Calculated properties

Crystal	Symmetry	System	Method	Remark	Result
rhombohedral Mo1 S2 Te2 W1	R3m, rhombohedral	Bi replacing Mo, 1 in 4	PET-OMat-S (machine-learned potential)	doubtful: it includes the strain energy of another functional's geometry	substitution energy 3.90 eV
triclinic Cu1 F6 Ge1	P-1, triclinic	neutral missing F atom (site 2 of 3), 32-atom cell, from the pure elements	r²SCAN+D3(BJ)-ATM	-	defect formation energy 3.86 eV